Calculated properties

Calculations on YV2Al4 (I4/mmm, #139) with PBEsol yield a volume per atom of 16.5 Å³ per atom. Calculations on MnMoRh2 (P4/mmm) with SevenNet-l3i5 (machine-learned potential) (remark: not the ground state) yield a volume per atom of 14.2 Å³ per atom. Calculations on Na2AgAuTe2 (Amm2, #38) with PBEsol yield a volume per atom of 25.9 Å³ per atom. With Tersoff (force field), we obtain for SiGe7 (P-4m2, #115) (-1.5% uniaxial strain along [001]) a volume per atom of 22.1 Å³ per atom.